Simulation summary

HfGeO₄ [P-4m2, No. 115]
functional: r2SCAN meta-GGA
mean electron effective mass: 0.29 electron masses